Q: What does SevenNet-l3i5+D3(BJ) (machine-learned potential) give for a neutral vacant O site (Va$_{O}$) (next to 1 Al and 1 As) in Al$_2$AsPO$_8$ [P222] (24-atom host supercell, chemical potentials taken from the elemental phases)?
A: The ΔE$_f$ is 0.39 eV.

Task: estimate the PET-OMat-S (machine-learned potential) result for a (11-20)-oriented surface of ordered Ga$_{0.5}$Al$_{0.5}$P [R3m] (film thickness 7.7 Å).
Answer: γ$_{surf}$ 0.82 J m-2

Q: What does r2SCAN+rVV10 give for the (001) surface of MoRuNi [C2/m] (12.0 Å film)?
A: The density of states N(E) averaged over approximately E$_F$ ± 0.2 eV is 1.036 states/eV per atom.

Task: estimate the MS2 result for a neutral vacant Si site (Va$_{Si}$) (site 2 of 2) in ordered Ge$_{0.5}$Si$_{2.5}$N$_4$ [I-4] (28-atom supercell).
Answer: M$_{tot}$ per cell 4 Bohr magnetons and max. atomic spin moment m$_s$ 0.488 Bohr magnetons

Q: What does SevenNet-0 (machine-learned potential) give for TaNbSe8 [P422]?
A: The incompressibility is 26 GPa.

Q: What does MACE-MPA-0 (machine-learned potential) give for Au$_2$BaO$_4$ [I4$_1$/a]?
A: The formation energy from the elements is -1.20 eV atom⁻¹.

Task: estimate the GGA-PBEsol result for ordered Cd$_{0.5}$Zn$_{0.5}$Se$_{0.5}$Te$_{0.5}$ [R3m].
Answer: a 4.290 Å and unit-cell parameter c 20.98 Å

Task: estimate the GGA-PBEsol result for rhodium silicide (RhSi) [P2$_1$/c].
Answer: calculated band gap 0.00 eV

Task: estimate the GGA-PBE result for In substituting for Ga in SrGaAl2Si [P-3m1] (1 in 8).
Answer: substitution energy 0.43 eV

Q: What does HSEsol give for a neutral vacant Br site (Va$_{Br}$) in matlockite-type bismuth oxide bromide (24-atom supercell) (remark: doubtful)?
A: The M$_{tot}$ per cell is 0.250 Bohr magnetons and the max. atomic spin moment m$_s$ is 0.007 Bohr magnetons.

Q: What does vdW-DF-C09 give for the (11-20) surface of TlYS2 [R-3m] (5.9 Å film)?
A: The CBM depth below vacuum is 3.18 eV.

Task: estimate the GGA-PBEsol result for a (11-20)-oriented surface of ordered Cd$_{0.5}$Zn$_{0.5}$Te [P3m1] (film thickness 11.0 Å).
Answer: ionization potential (IP) 5.28 eV